Computed values

compound & case & theory & remark & result \\
\hline
the reaction PF3* → PF2* + F* on Al-terminated RuAl(100) & - & harmonic transition-state theory on RPBE//rev-vdW-DF2 & an adsorbate has partly split; the saddle has no imaginary mode on a rigid slab & log10 of the forward rate constant in s⁻¹ (200 °C) 12.1; log10 of the forward rate constant in s⁻¹ (300 °C) 12.1; log10 of the forward rate constant in s⁻¹ (400 °C) 12.1 \\
elementary step CH3C(C)CHC(CH3)CH2O* + O* → CH3C(C)CHC(CH3)CHO* + OH* on Ru(10-11) & - & harmonic transition-state theory on RPBE//rev-vdW-DF2 & - & log10 of the forward rate constant in s⁻¹ (200 °C, per site at unit coverages) -0.1; log10 of the forward rate constant in s⁻¹ (300 °C, per site at unit coverages) 2.3; log10 of the forward rate constant in s⁻¹ (400 °C, per site at unit coverages) 4.0; log10 of the backward rate constant in s⁻¹ (300 °C, per site at unit coverages) 0.4 \\
BHN(C(CH3)(NCH(CH3)2))(CH(CH3)2)* → iPr-amd* + BH* on Co(0001) & iPr-amd: N,N'-diisopropylacetamidinate & harmonic transition-state theory on optB88-vdW//rev-vdW-DF2 & the same calculation in rev-vdW-DF2 missed its lab check on barriers & log10 of the forward rate constant in s⁻¹ (200 °C) 0.5; log10 of the forward rate constant in s⁻¹ (300 °C) 2.6; log10 of the forward rate constant in s⁻¹ (400 °C) 4.2; log10 of the backward rate constant in s⁻¹ (300 °C, per site at unit coverages) 7.8 \\
decomposition of surface-bound CHCHCO to surface-bound CHCHC and oxygen adatom on Rh(211) & - & harmonic transition-state theory on r²SCAN+rVV10//rev-vdW-DF2 & the same calculation in rev-vdW-DF2 missed its lab check on barriers; the slab's lower magnetic state isn't used & log10 of the forward rate constant in s⁻¹ (200 °C) 3.7; log10 of the forward rate constant in s⁻¹ (300 °C) 5.3; log10 of the forward rate constant in s⁻¹ (400 °C) 6.4; log10 of the backward rate constant in s⁻¹ (300 °C, per site at unit coverages) 0.7 \\
CH3C(C)CH3* dissociation to CH3C(C)CH2* + H* on the NiAl(110) surface exposing both Al and Ni & - & harmonic transition-state theory on optB88-vdW//rev-vdW-DF2 & the same calculation in rev-vdW-DF2 missed its lab check on barriers; the surface itself rearranges & log10 of the forward rate constant in s⁻¹ (200 °C) -0.6; log10 of the forward rate constant in s⁻¹ (300 °C) 1.5; log10 of the forward rate constant in s⁻¹ (400 °C) 2.9; log10 of the backward rate constant in s⁻¹ (300 °C, per site at unit coverages) 6.8 \\
decomposition of surface-bound CF2 to surface-bound CF and fluorine adatom on Ir(211) & - & harmonic transition-state theory on optB88-vdW//rev-vdW-DF2 & the same calculation in rev-vdW-DF2 missed its lab check on barriers & log10 of the forward rate constant in s⁻¹ (200 °C) 5.8; log10 of the forward rate constant in s⁻¹ (300 °C) 7.0; log10 of the forward rate constant in s⁻¹ (400 °C) 7.8; log10 of the backward rate constant in s⁻¹ (300 °C, per site at unit coverages) 1.7 \\
surface step cyclo[CH(SiH)CHCHCHCH]* → (Cp)* + SiH* on the Ru/Si-terminated CsCl-type RuSi(110) surface & - & harmonic transition-state theory on optB88-vdW//rev-vdW-DF2 & the same calculation in rev-vdW-DF2 missed its lab check on barriers; the saddle has no imaginary mode on a rigid slab & log10 of the forward rate constant in s⁻¹ (200 °C) 5.4; log10 of the forward rate constant in s⁻¹ (300 °C) 6.7; log10 of the forward rate constant in s⁻¹ (400 °C) 7.7; log10 of the backward rate constant in s⁻¹ (300 °C, per site at unit coverages) 10.5 \\
the reaction Mo(C6H6)2* → Mo(C6H6)* + C6H6* on Si-terminated tetragonal MoSi2(112) & - & harmonic transition-state theory on rev-vdW-DF2 & this method missed its lab check on barriers; the path may rise further; only an estimate, as no saddle converged & log10 of the forward rate constant in s⁻¹ (200 °C) -8.3; log10 of the forward rate constant in s⁻¹ (300 °C) -4.6; log10 of the forward rate constant in s⁻¹ (400 °C) -1.9; log10 of the backward rate constant in s⁻¹ (300 °C, per site at unit coverages) -31.8; log10 of the reaction probability per collision from the gas (300 °C) -12.9 \\
the reaction SiHCl3* → SiCl3* + H* on Mo(321) & - & harmonic transition-state theory on rev-vdW-DF2 & this method missed its lab check on barriers; the path may rise further; it probably has a faster way to split; only an estimate, as no saddle converged; further bonds break past the saddle & log10 of the forward rate constant in s⁻¹ (200 °C) 10.1; log10 of the forward rate constant in s⁻¹ (300 °C) 10.4; log10 of the forward rate constant in s⁻¹ (400 °C) 10.7; log10 of the backward rate constant in s⁻¹ (300 °C, per site at unit coverages) -0.9; log10 of the reaction probability per collision from the gas (300 °C) 0.0 \\
surface step MoI* + H* → Mo* + HI* over Si-terminated Mo3Si(110) & - & harmonic transition-state theory on optB88-vdW//rev-vdW-DF2 & the same calculation in rev-vdW-DF2 missed its lab check on barriers; probably too high; no saddle, and the path may rise further & log10 of the forward rate constant in s⁻¹ (200 °C, per site at unit coverages) -4.9; log10 of the forward rate constant in s⁻¹ (300 °C, per site at unit coverages) -1.4; log10 of the forward rate constant in s⁻¹ (400 °C, per site at unit coverages) 1.0; log10 of the backward rate constant in s⁻¹ (300 °C, per site at unit coverages) 12.6 \\
reaction Ta(N(CH3)2)5(NH2)* → Ta(N(CH3)2)5* + NH2* on N-terminated ε-TaN(10-11) & - & harmonic transition-state theory on r²SCAN+rVV10//rev-vdW-DF2 & the same calculation in rev-vdW-DF2 missed its lab check on barriers & log10 of the forward rate constant in s⁻¹ (200 °C) 4.2; log10 of the forward rate constant in s⁻¹ (300 °C) 5.7; log10 of the forward rate constant in s⁻¹ (400 °C) 6.7; log10 of the backward rate constant in s⁻¹ (300 °C, per site at unit coverages) -6.5 \\
surface reaction BHN(C(CH3)(NCH3))(CH3)(ads) → Me-amd(ads) + BH(ads) on Cu(111) & Me-amd: N,N'-dimethylacetamidinate & harmonic transition-state theory on RPBE//rev-vdW-DF2 & - & log10 of the forward rate constant in s⁻¹ (200 °C) -0.2; log10 of the forward rate constant in s⁻¹ (300 °C) 2.1; log10 of the forward rate constant in s⁻¹ (400 °C) 3.8; log10 of the backward rate constant in s⁻¹ (300 °C, per site at unit coverages) 9.1 \\
the reaction Al(CH2CHCH2)(C2H5)2* → Al(CH2CHCH2)(C2H5)* + C2H5* on Al/Ir-terminated IrAl(110) & - & harmonic transition-state theory on r²SCAN+rVV10//rev-vdW-DF2 & the same calculation in rev-vdW-DF2 missed its lab check on barriers & log10 of the forward rate constant in s⁻¹ (200 °C) 11.3; log10 of the forward rate constant in s⁻¹ (300 °C) 11.6; log10 of the forward rate constant in s⁻¹ (400 °C) 11.8; log10 of the backward rate constant in s⁻¹ (300 °C, per site at unit coverages) 8.0; log10 of the reaction probability per collision from the gas (300 °C) 0.0 \\
H transfer to the surface, SiH3OC(CH3)(CHC(CH3)(O))* → SiH2OC(CH3)(CHC(CH3)(O))* + H*, on Si-terminated CoSi2(111) & - & harmonic transition-state theory on rev-vdW-DF2 & this method missed its lab check on barriers; a lower, chelated state may have been missed; the saddle is mainly another motion than the bond's breaking & log10 of the forward rate constant in s⁻¹ (200 °C) 9.3; log10 of the forward rate constant in s⁻¹ (300 °C) 9.8; log10 of the forward rate constant in s⁻¹ (400 °C) 10.1 \\
CH3CCC(CH3)O* dissociation to CH3CCCCH3* + O* on the RhAl(110) surface exposing both Al and Rh & - & harmonic transition-state theory on rev-vdW-DF2 & this method missed its lab check on barriers & log10 of the forward rate constant in s⁻¹ (200 °C) 2.2; log10 of the forward rate constant in s⁻¹ (300 °C) 4.0; log10 of the forward rate constant in s⁻¹ (400 °C) 5.3; log10 of the backward rate constant in s⁻¹ (300 °C, per site at unit coverages) 5.2; log10 of the reaction probability per collision from the gas (300 °C) 0.0 \\
acetylacetonate release SiI2OC(CH3)(CHC(CH3)(O))* → acac* + SiI2* on mixed Co/Si-terminated CoSi(100) & acac: acetylacetonate & harmonic transition-state theory on rev-vdW-DF2 & this method missed its lab check on barriers; an adsorbate has partly split; the barrier may be too low, as DFT didn't follow the whole path & log10 of the forward rate constant in s⁻¹ (200 °C) 5.8; log10 of the forward rate constant in s⁻¹ (300 °C) 7.0; log10 of the forward rate constant in s⁻¹ (400 °C) 7.8 \\
the reaction AlH(EtCp)* → Al(EtCp)* + H* on Al/Co-terminated CoAl(110) & - & harmonic transition-state theory on RPBE//rev-vdW-DF2 & - & log10 of the forward rate constant in s⁻¹ (200 °C) 12.8; log10 of the forward rate constant in s⁻¹ (300 °C) 12.8; log10 of the forward rate constant in s⁻¹ (400 °C) 12.9; log10 of the backward rate constant in s⁻¹ (300 °C, per site at unit coverages) -1.8 \\
cyclo[CH2CH2CH2CH2CH2CH2]* → cyclo[CH2CH2CH2CH2CH2CH]* + H* on Ni(111) & - & harmonic transition-state theory on RPBE//rev-vdW-DF2 & the reactant is unbound in this method, so this means little & log10 of the forward rate constant in s⁻¹ (200 °C) 2.4; log10 of the forward rate constant in s⁻¹ (300 °C) 4.2; log10 of the forward rate constant in s⁻¹ (400 °C) 5.4 \\
the reaction CH3CH(CH2)NCHCHNCH(CH3)CH3* → CH3CH(CH3)NCHCHNC(CH2)CH3* + H* on Ni-terminated δ-Ni2Si(100) (axes b < a < c) & - & harmonic transition-state theory on optB88-vdW//rev-vdW-DF2 & the same calculation in rev-vdW-DF2 missed its lab check on barriers & log10 of the forward rate constant in s⁻¹ (200 °C) 4.6; log10 of the forward rate constant in s⁻¹ (300 °C) 6.0; log10 of the forward rate constant in s⁻¹ (400 °C) 6.9; log10 of the backward rate constant in s⁻¹ (300 °C, per site at unit coverages) 3.3 \\
Cl atom transfer from adsorbed SiCl3CH2CHCH2 to the Si-terminated NiSi2(111) surface, leaving SiCl2CH2CHCH2* & - & harmonic transition-state theory on rev-vdW-DF2 & this method missed its lab check on barriers & log10 of the forward rate constant in s⁻¹ (200 °C) 2.2; log10 of the forward rate constant in s⁻¹ (300 °C) 4.0; log10 of the forward rate constant in s⁻¹ (400 °C) 5.2; log10 of the backward rate constant in s⁻¹ (300 °C, per site at unit coverages) -3.4; log10 of the reaction probability per collision from the gas (300 °C) -5.5 \\
Si2H6(ads) → SiH3SiH2(ads) + H(ads) on Si-terminated C54-phase TiSi2(111) & - & harmonic transition-state theory on RPBE//rev-vdW-DF2 & the reactant is unbound in this method, so this means little & log10 of the forward rate constant in s⁻¹ (200 °C) 12.3; log10 of the forward rate constant in s⁻¹ (300 °C) 12.3; log10 of the forward rate constant in s⁻¹ (400 °C) 12.3 \\
elementary step MoO2(NH3)Br* → MoO2(NH3)* + Br* on β-Mo2N(001) (Mo/N termination) & - & harmonic transition-state theory on RPBE//rev-vdW-DF2 & the barrier may be too low, as DFT didn't follow the whole path & log10 of the forward rate constant in s⁻¹ (200 °C) 8.7; log10 of the forward rate constant in s⁻¹ (300 °C) 9.3; log10 of the forward rate constant in s⁻¹ (400 °C) 9.8; log10 of the backward rate constant in s⁻¹ (300 °C, per site at unit coverages) 4.5 \\
the reaction Nb(CH2)* → Nb* + CH2* on Si-terminated NbSi2(10-12) & - & harmonic transition-state theory on r²SCAN+rVV10//rev-vdW-DF2 & the same calculation in rev-vdW-DF2 missed its lab check on barriers & log10 of the forward rate constant in s⁻¹ (200 °C) 3.8; log10 of the forward rate constant in s⁻¹ (300 °C) 5.4; log10 of the forward rate constant in s⁻¹ (400 °C) 6.5 \\
reaction Ti(N(CH3)2)2Cp(NH)* + H* → Ti(N(CH3)2)Cp(NH)* + HN(CH3)2* on N/Ti-terminated TiN(100) & - & harmonic transition-state theory on RPBE//rev-vdW-DF2 & - & log10 of the forward rate constant in s⁻¹ (200 °C, per site at unit coverages) 0.7; log10 of the forward rate constant in s⁻¹ (300 °C, per site at unit coverages) 2.8; log10 of the forward rate constant in s⁻¹ (400 °C, per site at unit coverages) 4.2; log10 of the backward rate constant in s⁻¹ (300 °C, per site at unit coverages) -10.9 \\
breakdown of W(CH2)(CH3) already adsorbed on tungsten (110) into W(CH3)* and CH2* & - & harmonic transition-state theory on optB88-vdW//rev-vdW-DF2 & the same calculation in rev-vdW-DF2 missed its lab check on barriers & log10 of the forward rate constant in s⁻¹ (200 °C) 8.9; log10 of the forward rate constant in s⁻¹ (300 °C) 9.9; log10 of the forward rate constant in s⁻¹ (400 °C) 10.6; log10 of the backward rate constant in s⁻¹ (300 °C, per site at unit coverages) 8.0 \\
elementary step ScCl2* + H* → ScCl* + HCl* on Al/Sc-terminated Al3Sc(111) & - & harmonic transition-state theory on rev-vdW-DF2 & this method missed its lab check on barriers; only an estimate, as no saddle converged & log10 of the forward rate constant in s⁻¹ (200 °C, per site at unit coverages) -15.6; log10 of the forward rate constant in s⁻¹ (300 °C, per site at unit coverages) -10.3; log10 of the forward rate constant in s⁻¹ (400 °C, per site at unit coverages) -6.5; log10 of the backward rate constant in s⁻¹ (300 °C, per site at unit coverages) 11.4 \\
bond scission in adsorbed SiH3Cl yielding SiH3* + Cl* on the Ni/Si termination of NiSi(010) (Miller indices for b < a < c) & - & harmonic transition-state theory on optB88-vdW//rev-vdW-DF2 & the same calculation in rev-vdW-DF2 missed its lab check on barriers & log10 of the forward rate constant in s⁻¹ (200 °C) 9.7; log10 of the forward rate constant in s⁻¹ (300 °C) 10.2; log10 of the forward rate constant in s⁻¹ (400 °C) 10.5; log10 of the reaction probability per collision from the gas (300 °C) -0.1 \\